Simulation summary

IrAlIn2S6 [R3, No. 146] / r2SCANh / calculated energy band gap 2.33 eV
Co4Na7O12 [C2, No. 5] / r²SCAN / formation energy per atom -1.38 eV/atom
Co3Ge [Fm-3m, No. 225] / r²SCAN / shear modulus 81 GPa / modulus of elasticity in tension 215 GPa
CoLiGe [P4/nmm, No. 129] / a learned potential, on a structure that the potential relaxed and DFT didn't / V_MLIP (MLIP-relaxed geometry, not DFT-relaxed) 14.67 Å³/atom / E_f (MLIP energy and geometry, not DFT-relaxed) -0.289 eV/atom / MLP-predicted formation energy with respect to competing phases for a structure relaxed by the MLP only, without DFT -5 meV per atom